DFT results

Q: What does PBEsol give for Sc-site Cd (Cd_{Sc}) in BaSc₂Te₄ (Cmcm, no. 63) (1-in-8 replacement) (remark: doubtful: it relaxed to a cell whose proportions differ from the given one's by over 8%)?
A: The substitution energy E_sub is 3.00 eV.

Task: estimate the LDA result for the (010) surface of CsHgFCl2 (P21/m) (11.2 Å film).
Answer: electron affinity (EA) 3.84 eV

Q: What does BEEF-vdW give for a neutral Cd vacancy (V_{Cd}) (site 2 of 2) in BeCd₄Te₅ (Imm2, no. 44) (supercell of 30 atoms)?
A: The calculated largest gap near E_F is 1.070 eV and the calculated E_gap (HOMO-LUMO) is 0.000 eV.

Task: estimate the r2SCAN+rVV10 result for W₂TlInO₂Br₈ (P-1, no. 2).
Answer: mass density 6.266 g cm⁻³, average nearest-neighbour interatomic distance 2.448 Å, length of lattice vector a 6.749 Å, b lattice parameter 7.581 Å, c 8.591 Å and mean Tl–neighbor distance (8 nearest neighbors) 3.332 Å

Task: estimate the LDA result for a neutral Se vacancy (V_{Se}) in Pb₇SnS₄Se₄ (P2/m, no. 10) (supercell of 32 atoms).
Answer: calculated E_gap (HOMO-LUMO) 0.000 eV

Task: estimate the PET-MAD-S 1.6 (machine-learned potential) result for Ir₂Sn₃ (C2/c, no. 15).
Answer: V/N 21.6 Å³/atom

Task: estimate the r2SCAN result for the (110) facet of Pd₃In₂Sb (Cmcm, no. 63) (film thickness 12.2 Å).
Answer: average DOS within approximately ±0.2 eV of the Fermi level 0.441 states/eV per atom

Q: What does PBEsol give for InGaPAs (P2)?
A: The calculated largest gap near E_F is 0.339 eV and the calculated E_gap (HOMO-LUMO) is 0.339 eV.

Task: estimate the r2SCAN result for KLiTlSb (R3m, no. 160).
Answer: V/N 32.4 Å³/atom

Task: estimate the r2SCAN result for neutral Te on the Ag site (Te_{Ag}) in Cs₅AgO₂Te (P4/mmm, no. 123) (supercell of 36 atoms).
Answer: total spin moment m_s of the cell 1 μ_B and highest spin moment of any atom 0.251 μ_B

Task: estimate the HSE06 result for a neutral Al vacancy (V_{Al}) in Y₈GaAl₂ (P-1, no. 2) (supercell of 33 atoms).
Answer: average DOS within approximately ±0.4 eV of the Fermi level 0.812 states/eV per atom

Q: What does HSEsol+SOC give for the (110) facet of YPdNiIn (F-43m, no. 216) (film thickness 9.3 Å)?
A: The calculated electronic band gap is 0.00 eV.

Q: What does r2SCAN+SOC give for the (101) facet of Nb₄VGa₃ (I4/mcm, no. 140) (film thickness 8.9 Å)?
A: The average DOS within approximately ±0.2 eV of the Fermi level is 0.881 states/eV per atom.

Task: estimate the HISS result for Se-site Sb (Sb_{Se}) (site 2 of 2) in Mg₂Cd₂Se₃Te (C2, no. 5) (1-in-12 replacement) (remark: doubtful).
Answer: calculated largest gap near E_F 1.135 eV, total spin moment m_s of the cell 1 μ_B and highest spin moment of any atom 0.360 μ_B

Task: estimate the LDA result for CaTi₂In₄ (I4/mmm, no. 139).
Answer: average DOS within approximately ±0.4 eV of the Fermi level 0.814 states/eV per atom

Task: estimate the PBEsol result for the (11-20) facet of WMoCrC₃ (P3m1, no. 156) (film thickness 8.5 Å).
Answer: work function φ 4.47 eV

Q: What does SevenNet-0+D3(BJ) (machine-learned potential) give for Bi₂Sb₄SeTe₈ (C2/m, no. 12) (remark: without LO-TO splitting)?
A: The highest optical phonon frequency at Γ is 163 cm⁻¹.

Q: What does PBEsol give for the (101) facet of SrNi₄Ga₂ (I4/mcm, no. 140) (film thickness 13.1 Å)?
A: The work function φ is 3.52 eV.

Q: What does SOGGA give for a neutral H interstitial in TaNbMoAl9 (Fmm2) (36-atom cell, from the pure elements) (remark: doubtful: it includes the strain energy of another functional's geometry)?
A: The defect formation enthalpy ΔH_f is 0.92 eV.

Task: estimate the r2SCAN+SOC result for Sn-site In (In_{Sn}) in ScPt₉Sn₂ (P4/mmm, no. 123) (1-in-4 replacement).
Answer: average DOS within approximately ±0.4 eV of the Fermi level 0.492 states/eV per atom

Task: estimate the HSE06 result for the (001) surface of YS2 (P21/c) (11.6 Å film).
Answer: electron affinity (EA) 3.58 eV

Task: estimate the r2SCAN result for CuInCrS₄ (Imma, no. 74).
Answer: length of lattice vector a 7.105 Å, b lattice parameter 7.285 Å and c 10.27 Å

Q: What does HSE06 give for Al-site Ti (Ti_{Al}) (site 1 of 3) in WAl₅ (P6₃22, no. 182) (1-in-40 replacement)?
A: The average DOS within approximately ±0.4 eV of the Fermi level is 0.187 states/eV per atom.

Task: estimate the PBEsol result for the (110) facet of BaHfWN₄ (P2₁/m, no. 11) (film thickness 7.9 Å).
Answer: IP 3.82 eV

Q: What does PBEsol give for the (001) facet of β-bismuth ferrite (Pnma, no. 62) (film thickness 10.7 Å) (remark: not the ground state)?
A: The average DOS within approximately ±0.2 eV of the Fermi level is 0.454 states/eV per atom, the spin polarization near E_F is -65.00 % and the highest spin moment of any atom is 2.912 μ_B.

Q: What does HSE06 give for a neutral Bi self-interstitial (Biᵢ) in Mg₄Bi₃ (I-43d, no. 220) (supercell of 28 atoms)?
A: The average DOS within approximately ±0.4 eV of the Fermi level is 0.309 states/eV per atom.

Q: What does r2SCAN give for the (100) surface of La2Rh2Pd (P4/mbm) (11.0 Å film)?
A: The work function φ is 3.05 eV.

Task: estimate the r2SCAN result for the (010) facet of In₂BPAs₂ (Imm2, no. 44) (film thickness 7.8 Å).
Answer: surface energy σ 0.53 J/m2

Task: estimate the HSE06 result for Zn3Se2Te (C222).
Answer: calculated largest gap near E_F 2.035 eV and calculated E_gap (HOMO-LUMO) 2.035 eV

Task: estimate the r2SCAN result for a neutral Ca vacancy in SrCa2LaNi (P4/mmm) (30-atom cell, from the pure elements).
Answer: defect formation enthalpy ΔH_f 1.16 eV

Q: What does HSE06 give for Os₂B₃ (P6₃/mmc, no. 194) (remark: doubtful: it includes the strain energy of another functional's geometry)?
A: The heat of formation is -0.32 eV per atom.

Q: What does r2SCAN give for Ni-site Bi (Bi_{Ni}) in NiWO₄ (nickel tungstate) (P2/c, no. 13) (1-in-4 replacement) (remark: not the ground state)?
A: The length of lattice vector a is 4.770 Å, the b lattice parameter is 5.728 Å, the c is 5.033 Å, the ⟨d⟩ from the doped site to its 6 NNs is 2.282 Å and the relative variation of the volume per atom is 8.049 %.